| Formula | Theory | Remark | Result |
|---|---|---|---|
| Ca2ZnN2 (001) [I4/mmm] covered by Sb2TeSe2 (0001) [R3m] | r2SCAN+rVV10 with HSE06 band edges | this method missed its lab check | valence-band offset (Sb2TeSe2 minus Ca2ZnN2) -0.40 eV |
| SnSe (010) [Cmcm] covered by GeSb2Te4 (0001) [R-3m] | r2SCAN+rVV10 with HSE06 band edges | this method missed its lab check | valence-band offset (GeSb2Te4 minus SnSe) -0.03 eV; conduction-band offset (GeSb2Te4 minus SnSe) -0.39 eV |
| R-3 MgPSe3(0001) on 6H SiC(0001)B | r2SCAN+rVV10 with HSE06 band edges | - | valence-band offset (MgPSe3 minus SiC) -1.59 eV; conduction-band offset (MgPSe3 minus SiC) -1.51 eV |
| CaZn2P2 (0001) [P-3m1] covered by C (111) [Fd-3m] | r2SCAN+rVV10 with HSE06 band edges | - | valence-band offset (C minus CaZn2P2) -0.10 eV; conduction-band offset (C minus CaZn2P2) 3.70 eV |
| Fm-3m RbF(100) on R-3m Bi2Te3(0001) | r2SCAN+rVV10 with HSE06 band edges | - | valence-band offset (RbF minus Bi2Te3) -2.08 eV; conduction-band offset (RbF minus Bi2Te3) 5.58 eV |
| Lu2O3 (100) [Ia-3] covered by BiOF (001) [P4/nmm] | r2SCAN+rVV10 with HSE06 band edges | this method missed its lab check | valence-band offset (BiOF minus Lu2O3) -0.08 eV; conduction-band offset (BiOF minus Lu2O3) -1.71 eV |
| InAs (100) [F-43m] covered by CdSnAs2 (100) [I-42d], fit 3 | r2SCAN+rVV10 | not checked against measurements | valence-band offset (CdSnAs2 minus InAs) 0.02 eV; conduction-band offset (CdSnAs2 minus InAs) 0.00 eV |
| Zr3GeO8 (101) [I-42m] covered by KLaTe2 (01-12) [R-3m] | r2SCAN+rVV10 with HSE06 band edges | this method missed its lab check | valence-band offset (KLaTe2 minus Zr3GeO8) 3.18 eV; conduction-band offset (KLaTe2 minus Zr3GeO8) -0.58 eV |